DFT results

formula; symmetry; case; method; remark; result
In1 Nb1 Ta1; I4mm; -; DFT (PBEsol); -; density of states within about 0.4 eV of the Fermi energy 0.816 states/eV per atom
mitrofanovite Pt3Te4; R-3m; -; DFT (PBEsol); -; density of states within about 0.4 eV of the Fermi energy 0.334 states/eV per atom
Cr1 Ir6 V1; P-6m2; neutral Ir vacancy (Vac_Ir) (site 1 of 2), 24 atoms per supercell; optB86b-vdW; -; density of states within about 0.4 eV of the Fermi energy 0.732 states/eV per atom
Ba5 Bi1 Ge2; I4/mcm; neutral native Ba interstitial (Ba_i), 32 atoms per supercell; optPBE-vdW; -; density of states within about 0.4 eV of the Fermi energy 0.720 states/eV per atom
Nb2WAlC2; P63mc; neutral Al-on-W antisite, 48-atom cell; HSE06 hybrid DFT; -; density of states within about 0.4 eV of the Fermi energy 0.283 states/eV per atom
Ti4Bi3Sb; R3; -; DFT-LDA; -; density of states within about 0.4 eV of the Fermi energy 0.737 states/eV per atom
Cu1 Pd2 Sn1; P4/mmm; neutral Pd-on-Sn antisite (Pd_Sn), 32 atoms per supercell; r²SCAN+SOC; -; density of states within about 0.4 eV of the Fermi energy 0.326 states/eV per atom
Al2 Cu8 Ga1; P-1; -; r2SCAN meta-GGA; -; density of states within about 0.4 eV of the Fermi energy 0.254 states/eV per atom
SnGe9; I-4m2; -; BEEF-vdW; -; density of states within about 0.4 eV of the Fermi energy 0.046 states/eV per atom
Sc2Sn3Bi; I41/amd; -; OFR2; -; density of states within about 0.4 eV of the Fermi energy 0.469 states/eV per atom
Co2 Ga1 Ge1; Fm-3m; neutral Ga vacancy (V_Ga), 32 atoms per supercell; DFT (PBEsol); -; "density of states within about 0.4 eV of the Fermi energy 0.612 states/eV per atom; spin polarization around the Fermi energy 19.21 %; total magnetization of the cell 7.502 μ_B; maximum local spin moment 0.519 μ_B"
Ca1 Pt4 Si2; P42/mnm; neutral native Si interstitial (Si_i), 28 atoms per supercell; r²SCAN+rVV10; -; density of states within about 0.4 eV of the Fermi energy 0.335 states/eV per atom
CaNi3Cu2; P6/mmm; Fe substituting for Ni, 1 in 18; r2SCAN meta-GGA; -; "density of states within about 0.4 eV of the Fermi energy 0.793 states/eV per atom; spin polarization around the Fermi energy -34.07 %; total magnetization of the cell 6.893 μ_B; maximum local spin moment 3.083 μ_B"
Ge6 Mo2 Ti1; C222; -; DFT (PBEsol); -; density of states within about 0.4 eV of the Fermi energy 0.407 states/eV per atom
Al3 Ga1 Ni3; R-3m; -; SCAN; -; density of states within about 0.4 eV of the Fermi energy 0.426 states/eV per atom
Hf1 Mo3 Se2 Te6; P3m1; -; HSE06 hybrid DFT; -; density of states within about 0.4 eV of the Fermi energy 0.145 states/eV per atom
Ag3 Co5; P3m1; Zn-on-Co substitution (Zn_Co) (site 5 of 5), 5% Zn doping; rMS-RPBEl; doubtful: the cells may differ in a second way, such as a distortion that only some of them made, so their differences needn't come from the stated change; "density of states within about 0.4 eV of the Fermi energy 0.762 states/eV per atom; spin polarization around the Fermi energy -60.40 %; total magnetization of the cell 35.1 μ_B; maximum local spin moment 1.954 μ_B"
S8 Sn3 Ta1; P-3m1; neutral S vacancy (V_S) (site 1 of 4), 36 atoms per supercell; SG4; -; density of states within about 0.4 eV of the Fermi energy 0.179 states/eV per atom
Ga6PSb5; Pm; -; optB88-vdW; -; density of states within about 0.4 eV of the Fermi energy 0.057 states/eV per atom
Cu1 Rh1 Sc1 Si2; I-4m2; neutral Cu-on-Rh antisite (Cu_Rh), 25 atoms per supercell; DFT-LDA; -; density of states within about 0.4 eV of the Fermi energy 0.512 states/eV per atom
In3 Sn3 Y10; P-62m; Bi-on-Sn substitution (Bi_Sn), sublattice concentration 1/6; HSE06 hybrid DFT; -; density of states within about 0.4 eV of the Fermi energy 0.495 states/eV per atom
Zr4BN3; Pm-3m; neutral B vacancy, 32-atom cell; vdW-DF3-opt2; -; density of states within about 0.4 eV of the Fermi energy 0.311 states/eV per atom
Pd1 Pt3 Te8; C2/m; I-on-Te substitution (I_Te) (site 1 of 3), sublattice concentration 1/24; r2SCAN meta-GGA; -; density of states within about 0.4 eV of the Fermi energy 0.389 states/eV per atom
Mo2 Rh1 Ti2; I4/mmm; Mn-on-Mo substitution (Mn_Mo), sublattice concentration 1/10; DFT (PBEsol); -; density of states within about 0.4 eV of the Fermi energy 0.607 states/eV per atom
C1 Hf1 Ru1 W1; P-6m2; -; OFR2; -; density of states within about 0.4 eV of the Fermi energy 0.534 states/eV per atom
Cu10 Sn3; P63/m; Bi-on-Sn substitution (Bi_Sn), sublattice concentration 1/6; DFT (PBEsol); -; density of states within about 0.4 eV of the Fermi energy 0.253 states/eV per atom
Co1 Sn1 Ti1; Pnma; Pb-on-Sn substitution (Pb_Sn), sublattice concentration 1/8; r²SCAN+rVV10; -; density of states within about 0.4 eV of the Fermi energy 0.531 states/eV per atom
C1 Ge6; R3m; -; AM05; -; density of states within about 0.4 eV of the Fermi energy 0.090 states/eV per atom
Al1 Ge2 La1 Ti1; I-4m2; neutral Al-on-La antisite (Al_La), 25 atoms per supercell; r²SCAN+SOC; -; density of states within about 0.4 eV of the Fermi energy 0.633 states/eV per atom
Ag1 Bi2 O6 Pt1; R3; neutral Ag-on-Bi antisite (Ag_Bi) (site 2 of 2), 30 atoms per supercell; DFT (PBEsol); doubtful: the average over energy may be far from the value at the Fermi level itself, and can even change the other way; density of states within about 0.4 eV of the Fermi energy 0.355 states/eV per atom
Ga3 Pt4 Si1 Y2; P-4m2; Pb-on-Si substitution (Pb_Si), sublattice concentration 1/4; rMS-RPBEl; -; density of states within about 0.4 eV of the Fermi energy 0.452 states/eV per atom
Nb2 Pt1 S8 Sn1; -; neutral Pt-on-Nb antisite (Pt_Nb) (site 2 of 2) in a sheet, 36 atoms per supercell; DFT (PBEsol); -; density of states within about 0.4 eV of the Fermi energy 0.262 states/eV per atom